Compound	Symmetry	Theory	Result
rhombohedral Bi<sub>6</sub>TeO<sub>12</sub>	No. 148	r2SCAN	hole mass (in the ab plane) 2.3 m_e; hole mass (along c) 1.3 m_e
NaTlPb2Cl6	R3	r2SCAN shifted to the HSE06 gap + SOC	refractive index at 589 nm (across c) 2.10; refractive index at 589 nm (along c) 2.06
monoclinic yttrium phosphide (YP<sub>2</sub>)	No. 14	r2SCAN	colour CIELAB (L*) 70; colour CIELAB (a*) 2; colour CIELAB (b*) -1; colour CIELAB (C*) 3
orthorhombic intermetallic Sc<sub>12</sub>MgCo<sub>5</sub>	No. 71	r2SCAN	mean Bader charge (Sc) 1.13 e; mean Bader charge (Mg) -1.44 e; mean Bader charge (Co) -2.20 e
beta-VO(PO4)	Pnma	r2SCAN	energy above hull 0.0 meV/atom; cohesive energy 5.61 eV/atom; density 3.23 g/cm³
orthorhombic intermetallic La<sub>2</sub>RuSn<sub>4</sub>	No. 38	r2SCAN	volume 27.1 Å³ per atom
orthorhombic cesium iron tin bromide (Cs<sub>2</sub>FeSnBr<sub>6</sub>)	No. 71	r2SCAN+U+rVV10	electron mass (along a) 1.0 m_e; electron mass (along c) 1.2 m_e; electron mass (along b) 1.3 m_e
Ac2SiBr2	P-3m1	r2SCAN+rVV10	bulk over shear modulus 1.67; longitudinal sound speed 2.82 km/s; transverse sound speed 1.63 km/s; mean sound speed 1.81 km/s; Debye temperature 163 K; minimum lattice thermal conductivity 0.31 W/(m K)
Cu2AsF6	C2/c	r2SCAN+U+rVV10	nearest neighbours (As–F) 1.74 Å; nearest neighbours (Cu–F) 1.93 Å
VPt12Al3	P4/mmm	r2SCAN	sizes of spin moments (with spin-orbit coupling, V) 1.28 μB
tetragonal intermetallic Ni<sub>4</sub>Pt<sub>3</sub>	No. 139	r2SCAN	reflectance (450 nm) 63 %; reflectance (550 nm) 68 %; reflectance (633 nm) 73 %; reflectance (650 nm) 74 %
rhombohedral HgIn<sub>4</sub>P<sub>4</sub>S	No. 160	r2SCAN+rVV10	electrons per atom (filled shells, Hg 5d) 9.9; band centre from the valence band top (filled shells, Hg 5d) -6.63 eV; electrons per atom (filled shells, In 5s) 1.0; band centre from the valence band top (filled shells, In 5s) -6.11 eV; electrons per atom (filled shells, In 5p) 1.7; electrons per atom (filled shells, P 3p) 3.9